Simulation summary

optB88-vdW//rev-vdW-DF2 run on dissociation of adsorbed NHNH into adsorbed NHN and H on Rh(211) (remark: the same calculation in rev-vdW-DF2 missed its lab check) finished: transition-state energy relative to the adsorbed reactant = 1.07 eV, energy of the activated complex relative to the reactant in the gas phase = -1.46 eV
r²SCAN+rVV10//rev-vdW-DF2 run on reaction SiBr3Cl* → SiBr2Cl* + Br* on Si-terminated ZrSi2(021) (axes c < a < b) (remark: the same calculation in rev-vdW-DF2 missed its lab check) finished: transition-state energy relative to the adsorbed reactant = 0.30 eV, energy of the activated complex relative to the reactant in the gas phase = -0.19 eV
RPBE//rev-vdW-DF2 run on the reaction CH3C(CH)CHC(CH2)CH3* → CH3C(C)CHC(CH2)CH3* + H* on Ru(0001) finished: transition-state energy relative to the adsorbed reactant = 0.20 eV
rev-vdW-DF2 run on elementary step CH3N(C)CH2CH2N(CH2)CH3* → CH3N(C)CH2CH2N(CH)CH3* + H* at the Al/Ni-terminated (110) surface of NiAl (remark: this method missed its lab check) finished: transition-state energy relative to the adsorbed reactant = 0.75 eV